Task: estimate the r2SCAN ΔSCF on HSE06 geometries result for an O atom (bonded to 2 Si at 1.64 Å with an angle of 124°; 2.7 Å from the defect's centre; 3.6 Å into the amorphous SiO2 from the interface) at a Si dangling bond (backed by three O) with added OH (charge 0; 4.5 Å into the amorphous SiO2 from the interface) in a stack of SiO2 on Si(110) (remark: atoms' shifts narrowly missed their lab check; one small model of the interface).
Answer: O 1s core-level shift with respect to the mean binding energy in the interior of a-SiO2 without the defect 0.13 eV

Task: estimate the r2SCAN ΔSCF on r2SCAN+rVV10 geometries result for an O atom (in C9H21O3Ti; bonded to C and Ti, and to In of the surface; one of 2 alike) of the adsorbed product of the step O-H* + Ti(OiPr)4 → O-Ti(OiPr)3* + iPrOH on surface-hydroxylated bixbyite-structured In2O3(111) bearing 3.4 bridge-bonded OH per nm² (surface concentration Γ = 0.56 nm⁻²) (remark: not checked against measurements; the product may have lower forms).
Answer: ΔBE of O 1s with respect to O bonded to C and Ti in isolated gas-phase titanium tetraisopropoxide -0.51 eV, initial-state part of the O 1s shift (relative to O bonded to C and Ti in gaseous Ti(OiPr)4) 0.53 eV and final-state (screening) part of the O 1s shift (relative to O bonded to C and Ti in gaseous Ti(OiPr)4) -1.04 eV

Task: estimate the PBEsol ΔSCF on HSE06 geometries result for an O atom (bonded to 2 Zn at 1.97 to 2.04 Å and 1 In at 2.05 Å; 2.8 Å from the defect's centre; 5.5 Å into the amorphous InGaZn4O7 from the interface) at an O vacancy (charge +2; 5.5 Å into the amorphous InGaZn4O7 from the interface) in a stack of amorphous HfO2 on amorphous InGaZn4O7 (remark: atoms' shifts narrowly missed their lab check; one small model of the interface; includes a wider rearrangement of the stack).
Answer: O 1s core-level shift with respect to the mean binding energy in the interior of a-InGaZn4O7 without the defect 0.22 eV, initial-state contribution to the O 1s core-level shift relative to the mean line position inside defect-free amorphous InGaZn4O7 0.38 eV and O 1s binding energy shift arising from final-state effects, relative to the average line inside the amorphous InGaZn4O7 in the absence of the defect -0.16 eV

Task: estimate the HSE06 ΔSCF on r2SCAN+rVV10 geometries result for an O atom (bonded to C, and to Hf of the surface; one of 3 alike) of intact adsorbed dicobalt hexacarbonyl tert-butylacetylene on monoclinic HfO2(-111) hydroxylated to 2.3 bridged and 2.3 terminal OH groups/nm² (surface concentration Γ = 0.76 nm⁻²) (remark: not checked against measurements; less sure, as electrons probably drifted into a level that the hole pulls down).
Answer: core-level O 1s binding-energy shift (relative to O bonded to C in gaseous CCTBA) -0.16 eV

Task: estimate the LAK ΔSCF on r2SCAN geometries result for an O atom (neighbours Ga at 1.92 Å (which has 4 O), Ga at 2.00 Å (5 O), In at 2.32 Å (6 O), In at 2.34 Å (6 O); 2.5 Å from the defect) at an O vacancy (charge +2; the missing O was bonded to 3 In and 1 Ga; nearest metals In at 2.0 Å, In at 2.0 Å, Ga at 2.2 Å, In at 2.6 Å and Ga at 3.7 Å) in indium gallium oxide (amorphous, 3 In per 1 Ga) (remark: not checked against measurements; a learned potential made the glass; without the cell's charged background, about 0.2 eV higher per unit of positive charge).
Answer: core-electron binding energy shift ΔCEBE of O 1s from the O mean in the defect-free film 0.56 eV

Task: estimate the HSE06 ΔSCF on r2SCAN geometries result for Ge on Al's site next to O on N's site in wurtzite AlN (P63mc) (charge -2, atom: O with 3 Al at 1.78 to 1.80 Å, part of the defect) (remark: such values missed their lab check).
Answer: O 1s binding energy minus that of oxygen substituting for nitrogen in charge state +1 -3.07 eV

Task: estimate the r2SCAN ΔSCF on r2SCAN+rVV10 geometries result for an O atom (bonded to 2 Ge of the surface) of reacted O3 (split into O (on Ge) and O2 (on Ge)) on OH- and H-passivated Ge(100)-2×1 (one of each per dimer, OH lining one side of the row and H the other) (surface concentration Γ = 0.78 nm⁻²) (remark: not checked against measurements; other products may be lower).
Answer: chemical shift ΔE_b of the oxygen 1s binding energy relative to oxygen bonded to oxygen in O3 vapour -6.72 eV, initial-state O 1s CLS vs O bonded to O in O3(g) -3.16 eV and final-state relaxation contribution to the O 1s chemical shift referenced to O bonded to O in the free O3 molecule -3.56 eV

Q: What does HSE06 ΔSCF on r2SCAN geometries give for an O atom (neighbours Ga at 1.84 Å (which has 4 O), In at 2.09 Å (4 O), In at 2.15 Å (6 O); 3.58 Å from the defect) at an O vacancy holding one H (charge -1; as H on metal; the missing O was bonded to 4 In; nearest metals In at 2.0 Å, In at 2.1 Å, In at 2.3 Å, In at 2.4 Å and In at 3.8 Å) in indium gallium oxide (amorphous, 1 In per 1 Ga) (remark: not checked against measurements; a learned potential made the glass; it may ionize in a larger cell; metals trap two of the electrons, and in HSE06 such forms are almost never as stable as charge +1; without the cell's charged background, about 0.2 eV higher per unit of positive charge)?
A: The core-electron binding energy shift ΔCEBE of O 1s from the O mean in the defect-free film is 0.05 eV.

Q: What does PBEsol ΔSCF on HSE06 geometries give for an O atom (bonded to 3 Si at 1.67 to 1.79 Å; bonded to the added Si; 1.3 Å into the amorphous SiO2 from the interface) at Si on C's site (charge +2; 0.3 Å into the 4H-SiC from the interface) in a stack of 4H-SiC(11-20) with an overlayer of SiO2 (remark: atoms' shifts narrowly missed their lab check; one small model of the interface; includes a wider rearrangement of the stack; atoms move off their sites)?
A: The O 1s binding energy shift with respect to the same atom without the defect is 2.14 eV, the O 1s core-level shift in the initial-state approximation, with respect to the same atom in the absence of the defect is 2.01 eV and the final-state contribution to the O 1s core-level shift relative to the same atom without the defect is 0.13 eV.

Q: What does HSE06 ΔSCF on r2SCAN geometries give for an O atom (neighbours Ga at 1.85 Å (which has 4 O), In at 2.07 Å (6 O), In at 2.14 Å (6 O)) in amorphous phase of In-Ga-Zn-O with 3:1:1 cation stoichiometry (pristine, quenched model 5) (remark: not checked against measurements; a learned potential made the glass)?
A: The core-electron binding energy shift ΔCEBE of O 1s from the O mean in the defect-free film is 0.33 eV.

Task: estimate the r2SCAN ΔSCF result for the oxygen self-interstitial neighboring a zirconium substitutional on gallium in β-Ga2O3 (C2/m) (charge +1, on the Ga site with 6 O at 1.94 to 2.07 Å and the O site with 3 Ga at 1.84 to 1.94 Å, atom: O with 1 O at 1.53 Å, 1 Ga at 2.05 Å and 1 Zr at 2.12 Å, part of the defect) (remark: such values missed their lab check).
Answer: O 1s core-level shift with respect to the site-averaged pristine bulk value 1.88 eV, O 1s BE shift due to initial-state effects, relative to the pristine bulk value averaged over O sites 2.28 eV and core-hole screening component of the O 1s XPS chemical shift with respect to the mean over oxygen sites in the defect-free crystal -0.40 eV

Q: What does PBEsol ΔSCF on HSE06 geometries give for an O atom (bonded to 2 Si at 1.66 to 1.67 Å with an angle of 164°; 2.7 Å from the defect's centre; 2.8 Å into the amorphous SiO2 from the Si0.75Ge0.25/SiO2 interface at the channel's lower face) at interstitial H (charge +1; 2.8 Å into the amorphous SiO2 from the SiO2/HfO2 interface nearest the channel's lower face) in a stack of HfO2/SiO2/strained-Si0.75Ge0.25(001) stack (Si in-plane lattice parameter) (remark: atoms' shifts narrowly missed their lab check; one small model of the interface; the alloy is an ordered stand-in)?
A: The O 1s core-level shift relative to the mean binding energy inside the defect-free amorphous SiO2 on the channel's upper face is 0.80 eV, the initial-state (ground-state) contribution to the O 1s CLS vs. the mean line in defect-free amorphous SiO2 on the upper face of the channel is 1.12 eV and the final-state effect on the O 1s core-level shift relative to the mean O 1s line of pristine amorphous SiO2 on the channel's upper face is -0.32 eV.

Q: What does r2SCAN ΔSCF give for an O atom (bonded to 2 Hf at 2.01 to 2.02 Å and 1 Ti at 2.11 Å; 2.9 Å from the defect's centre; 2.1 Å into the monoclinic HfO2(001) from the electrode's outer plane) at interstitial B (0.6 Å outside the electrode's outer plane) in a stack of monoclinic HfO2(001) film with Ti3AlC(001) top and bottom electrodes (remark: atoms' shifts narrowly missed their lab check; one small model of the interface; the stack's own moments are left out; the shift's zero is unsure by a few tenths of an eV)?
A: The binding-energy shift of the O 1s photoelectron line from its mean position in defect-free m-HfO2(001) at 3–5.5 Å from the metal is -1.06 eV.

Q: What does r2SCAN ΔSCF on HSE06 geometries give for an added O atom (bonded to 1 H at 0.96 Å and 1 Si at 1.64 Å with an angle of 119°; 0.6 Å into the amorphous SiO2 from the interface) at a Si dangling bond (backed by two Si and one Ge, a model of the Pb1 centre) with added OH (charge 0; 0.2 Å into the amorphous SiO2 from the interface) in a stack of SiO2 on Si0.75Ge0.25(001) pseudomorphic to Si (remark: atoms' shifts narrowly missed their lab check; one small model of the interface; the alloy is an ordered stand-in)?
A: The O 1s core-level shift with respect to the mean binding energy in the interior of a-SiO2 without the defect is -1.50 eV.

Q: What does r2SCAN ΔSCF give for a germanium substitutional on lanthanum neighboring an aluminum substitutional on lanthanum in A-type La2O3 (charge -1, atom: O with 1 Al at 1.83 Å, 1 Ge at 1.98 Å and 2 La at 2.57 Å, 1.8 Å from the defect) (remark: such values missed their lab check)?
A: The O 1s core-level shift relative to the same site in the perfect crystal is 0.69 eV, the O 1s core-level shift with respect to the site-averaged pristine bulk value is 0.83 eV, the initial-state contribution to the O 1s core-level shift relative to the same site in the perfect crystal is 0.43 eV and the final-state contribution to the O 1s core-level shift relative to the same site in the perfect crystal is 0.26 eV.

Task: estimate the r2SCAN ΔSCF on HSE06 geometries result for an O atom (bonded to 1 H at 1.00 Å, 2 In at 2.18 to 2.30 Å and 1 Al at 2.23 Å; bonded to the added H and Al; 6.7 Å into the amorphous In3GaZn2O8 from the interface) at Al on In's site with added H (charge +1; 6.9 Å into the amorphous In3GaZn2O8 from the interface) in a stack of Al2O3 on In3GaZn2O8 (both amorphous) (remark: atoms' shifts narrowly missed their lab check; one small model of the interface).
Answer: O 1s binding energy shift with respect to the same atom without the defect 1.84 eV

Task: estimate the LAK ΔSCF on r2SCAN geometries result for an O atom (neighbours Zn at 1.88 Å (which has 4 O), In at 2.09 Å (5 O), In at 2.13 Å (6 O); 3.49 Å from the defect) at an O vacancy (charge +2; the missing O was bonded to 3 In; nearest metals In at 2.1 Å, In at 2.5 Å, In at 2.8 Å, Zn at 3.0 Å and Zn at 3.3 Å) in amorphous In-Zn oxide (In:Zn = 2:1) (remark: not checked against measurements; a learned potential made the glass; includes a lasting rearrangement of the glass; without the cell's charged background, about 0.2 eV higher per unit of positive charge).
Answer: core-electron binding energy shift ΔCEBE of O 1s from the O mean in the defect-free film -0.21 eV

Q: What does PBEsol ΔSCF on r2SCAN geometries give for a zirconium substitutional on scandium in cubic Sc2O3 (Ia-3) (charge -1, on the Sc site with 6 O at 2.08 to 2.16 Å, atom: O with 3 Sc at 2.08 to 2.16 Å and 1 Zr at 2.35 Å, 2.4 Å from the defect) (remark: such values missed their lab check)?
A: The O 1s core-level binding energy shift from the defect-free crystal is -0.34 eV.

Task: estimate the PBEsol ΔSCF on HSE06 geometries result for an O atom (bonded to 4 Ga at 1.91 to 2.08 Å; 0.2 Å from the defect's centre; 1.4 Å into the GaN from the interface at the Ga face (0001) of GaN) at an N vacancy (charge +3; 1.3 Å into the GaN from the interface at the Ga face (0001) of GaN) in a stack of SiO2/GaN (polar faces) (remark: atoms' shifts narrowly missed their lab check; one small model of the interface; includes a wider rearrangement of the stack; atoms move off their sites; not converged with the cell's size).
Answer: O 1s binding energy shift with respect to the same atom without the defect 2.67 eV and O 1s core-level shift in the initial-state approximation, with respect to the same atom in the absence of the defect 3.82 eV

Q: What does r2SCAN ΔSCF on r2SCAN+rVV10 geometries give for an O atom (bonded to 3 Al of the surface; one of 2 alike) of the adsorbed product of the step O2 → O* + O* (O2 dissociates at its O-O bond) on clean Al(111) (surface concentration Γ = 0.91 nm⁻²) (remark: not checked against measurements; the product may have lower forms)?
A: The XPS chemical shift of O 1s vs. O bonded to 2 H in H2O(g) (adsorbate-free surface work function added) is -4.84 eV, the oxygen 1s chemical shift (initial-state part, relative to oxygen bonded to 2 H in H2O vapour, after adding the work function of the surface without adsorbates) is 0.33 eV and the final-state (FS) term of the O 1s CLS (ref. O bound to 2 H in H2O gas, adsorbate-free surface WF added) is -5.17 eV.

Q: What does LAK ΔSCF on r2SCAN geometries give for an O atom (neighbours Ga at 1.83 Å (which has 4 O), In at 2.06 Å (5 O), In at 2.08 Å (6 O); 2.65 Å from the defect) at an O vacancy holding one H (charge -1; as H on metal; the missing O was bonded to 1 In, 1 Ga and 1 Zn; nearest metals Ga at 1.5 Å, Zn at 1.7 Å, In at 2.3 Å, Zn at 3.0 Å and Zn at 3.3 Å) in low-density amorphous InGaZnO4 (5.24 g/cm³) (remark: not checked against measurements; a learned potential made the glass; it may ionize in a larger cell; metals trap two of the electrons, and in HSE06 such forms are almost never as stable as charge +1; without the cell's charged background, about 0.2 eV higher per unit of positive charge)?
A: The core-electron binding energy shift ΔCEBE of O 1s from the O mean in the defect-free film is 0.11 eV.

Q: What does r2SCAN ΔSCF on HSE06 geometries give for an O atom (bonded to 2 Si at 1.67 Å with an angle of 164°; 2.7 Å from the defect's centre; 2.8 Å into the amorphous SiO2 from the Si/SiO2 interface at the channel's lower face) at interstitial H (charge +1; 2.8 Å into the amorphous SiO2 from the SiO2/Hf0.5Zr0.5O2 interface nearest the channel's lower face) in a stack of Hf0.5Zr0.5O2/SiO2 (IL)/Si(001) (remark: atoms' shifts narrowly missed their lab check; one small model of the interface)?
A: The O 1s core-level shift relative to the mean binding energy inside the defect-free amorphous SiO2 on the channel's upper face is 0.86 eV.

Q: What does r2SCAN ΔSCF give for a bismuth substitutional on yttrium in cubic Y2O3 (Ia-3) (charge -2, on the Y site with 6 O at 2.25 to 2.33 Å, atom: O with 3 Y at 2.15 to 2.26 Å and 1 Bi at 2.46 Å, 2.5 Å from the defect) (remark: such values missed their lab check)?
A: The O 1s core-level binding energy shift from the defect-free crystal is -1.02 eV, the initial-state term of ΔE_B(O 1s) (defective minus perfect crystal) is -0.79 eV and the ΔE_B(O 1s) due to final-state effects (vs. the pristine host) is -0.23 eV.

Task: estimate the r2SCAN ΔSCF on r2SCAN+rVV10 geometries result for an O atom (in C4FeO4; bonded to C; O-C 1.14 Å; one of 2 alike) of the adsorbed product of the step Fe(CO)5 → Fe(CO)4* + CO on α-cristobalite SiO2 (101) with silanol number α_OH = 4.9 nm⁻² (single silanols) (surface concentration Γ = 0.61 nm⁻²) (remark: not checked against measurements; the product may have lower forms; less sure, as electrons probably drifted into a level that the hole pulls down).
Answer: O 1s chemical shift referenced to gas-phase Fe(CO)5, mean of 5 O bonded to C -0.88 eV and final-state (screening) contribution to the O 1s binding-energy shift relative to O bonded to C in gaseous Fe(CO)5, averaged over 5 such atoms -0.69 eV